DFT results

According to DFT-PBE, Y2TaNbO8 (P2) (P = 4 GPa) has a distance from O to its farthest first-shell neighbor of 1.979 angstrom and a relative change in volume ΔV/V_0 of -2.657 %.